DFT results

Calculations on VTaO5 (No. 11) (+1.2% shear strain between [100] and [010]) with PET-OMAD-S+D3(BJ) (machine-learned potential) (remark: doubtful: the cells may differ in a second way, such as a distortion that only some of them made, so their differences needn't come from the stated change) yield a strain energy of 0.266 meV/atom and a tangential stress of 0.735 GPa.

With DFT (r2SCAN), we obtain for Pd2CoTi3Ge3 (No. 38) (+1% uniaxial strain along [001]) a volume per atom of 15 A^3/atom.

Calculations on MnSe (Fm-3m) with DFT (PBE) (remark: not the ground state) yield an elastic stiffness constant C12 of 27.81 GPa, an elastic stiffness constant C44 of 30.74 GPa, a highest spin moment of any atom of 4.226 Bohr magnetons, a Hill-averaged Poisson ratio of 0.240, a longitudinal acoustic velocity (polycrystalline average) of 4.155 km/s and a polycrystalline transverse sound velocity of 2.431 km/s.

With DFT (r2SCAN), we obtain for Ti2ZrPb3O9 (No. 99) (remark: doubtful: it includes the strain energy of another functional's geometry) a formation energy per atom of -2.6 eV per atom.